Calculated properties

HfPt2S6 (R-3), sheet, 1 layer by r2SCAN+D3(BJ) -> electron effective mass 0.93 m_e
PdCa₃Ba, (101̄0) surface slab, approximately 14 Å thick, indexed in the ordered unit cell, with La on the outermost Ba sites by HSE06 -> work function 2.92 eV
NbRu2Al (Fm-3m), Ga substituting for Al, 1 in 8 by HSE06 -> substitution energy 0.63 eV
CrCuBaTe₃ (010) surface (No. 11), thickness t = 8.4 Å by r²SCAN -> magnetic moment 0.50 μB/atom
Sn₄TiS₅Se₅, neutral missing Se atom (site 1 of 5) in a sheet, 30 atoms per supercell by r²SCAN -> ionization potential 5.75 eV
Au₃BaGe (100) surface (No. 107), thickness t = 9.5 Å by r2SCAN+SOC (remark: doubtful: it includes the strain energy of another functional's geometry) -> surface energy 0.72 J/m2
pyrite-type SnO2 (Pa-3), Pd substituting for Sn, 1 in 8 by PBEsol -> substitution energy 4.08 eV
alpha-UO3 (P-3m1), (10-10) surface, 9.8 Å film by HSE06 -> ionization potential 8.26 eV
TiBaS₄ (No. 15) by r2SCAN+D3(BJ) (remark: doubtful) -> electron effective mass 2.53 m_e
Ag₆Pt₇ (101̄1) surface (No. 166), thickness t = 4.5 Å by r2SCAN+SOC -> work function 4.79 eV
plutonium tribromide (No. 63) by LDA+U -> magnetic moment 1.25 μB/atom
Mg2C3 (Pnnm), Re substituting for Mg, 4.17% Re by LDA -> net spin moment of the cell 0.992 μB, largest spin moment on one atom 0.429 μB
Ge₂Sb₄STe₇ (No. 6) by r²SCAN -> hole mass (harmonic mean over directions) 0.418 m_e
NiAlNO (P4/nmm), (101) surface, 6.3 Å film by LDA -> electron affinity 4.48 eV
Na₂KSbCl₆ (No. 146), Cd-for-Na substitution (site 1 of 2), 1 out of 8 by HSE06 -> theoretical widest gap near the Fermi level 3.603 eV, theoretical gap between filled and empty levels 0.000 eV, net spin moment of the cell 1 μB, largest spin moment on one atom 0.131 μB
GaRh₂Mn (110) surface (No. 225), thickness t = 8.4 Å by LDA -> density of states within about 0.2 eV of the Fermi level 0.910 states/eV per atom, spin polarisation near the Fermi level 44.28 %, largest spin moment on one atom 3.945 μB
β-GaSe (P63/mmc), W substituting for Ga, 1 in 16 by r2SCAN+D3(BJ) -> theoretical widest gap near the Fermi level 0.218 eV, theoretical gap between filled and empty levels 0.000 eV [experiment: undoped GaSe (hexagonal, P63/mmc): band gap 2.09 eV]
NiGe (P6/mmm), (10-10) surface, 5.7 Å film by LDA (remark: doubtful: it includes the strain energy of another functional's geometry) -> surface energy 1.74 J/m2
chalcopyrite CuBSe₂, Ge-for-B substitution, 1 out of 8 by r²SCAN -> lattice constant a 5.331 Å, lattice constant c 9.956 Å, mean distance from the doped site to its 4 nearest neighbours 2.490 Å, change in volume per atom 4.626 %
Pt₄Si (No. 129) by PBEsol -> formation energy -0.46 eV/atom
Sn₃AgPd₅ (101̄0) surface (No. 193), thickness t = 13.7 Å by HSE12s -> theoretical band gap 0.00 eV
Fe2Te3Se (Pm) by PBEsol -> density of states within about 0.4 eV of the Fermi level 0.304 states/eV per atom
SnAg₄Ba₂Ge₃ (No. 115) by r2SCAN+SOC -> density of states within about 0.4 eV of the Fermi level 0.468 states/eV per atom
BaAg2ZnF8 (P-1) by r²SCAN -> density of states within about 0.4 eV of the Fermi level 0.404 states/eV per atom
NaBGeO₄ (No. 82) by r²SCAN -> electron effective mass 0.51 m_e
Ni₆SiGe (No. 225) by AM05 (remark: doubtful: it includes the strain energy of another functional's geometry) -> formation energy -0.44 eV/atom
InCu₂Gd (110) surface (No. 225), thickness t = 7.0 Å by HSE06 -> theoretical band gap 0.00 eV
Zr₄HfC₄ (101) surface (No. 87), thickness t = 11.8 Å by r2SCAN+SOC -> density of states within about 0.2 eV of the Fermi level 0.379 states/eV per atom
Zr₂Lu₂O₇ (No. 12) by SevenNet-0 (machine-learned potential) -> volume 16.1 Å³/atom
K3AlO3 (C2/m), Ge substituting for Al, 1 in 4 by HSE06 -> substitution energy 4.45 eV
Ti₃TaC₄ (No. 221), Ge-for-C substitution (next to 2 Ta and 4 Ti), 1 out of 16 by rev-vdW-DF2 -> density of states within about 0.4 eV of the Fermi level 0.286 states/eV per atom
HgMg₅O₆ (No. 12) by r2SCAN+D3(BJ) (remark: doubtful) -> hole mass (harmonic mean over directions) 2.375 m_e